A complex of chlorine incorporated on the carbon sublattice and magnesium incorporated on the silicon sublattice in 4H-SiC (4H polytype, charge -1, on the C site with 4 Si at 1.88 to 1.90 Å and the Si site with 4 C at 1.88 to 1.89 Å, atom: Cl with 3 Si at 2.20 to 2.60 Å and 1 Mg at 2.30 Å, part of the defect) was studied in r²SCAN ΔSCF (remark: such values missed their lab check, which had only other elements), where its Cl 2p BE shift referenced to the chlorine-on-carbon defect with charge +3 equals -2.09 eV, its initial-state term of ΔE_B(Cl 2p) (reference: Cl on the C site, defect charge +3) equals -2.31 eV and its final-state relaxation contribution to the Cl 2p BE shift (reference: Cl on the C sublattice at charge +3) equals 0.22 eV.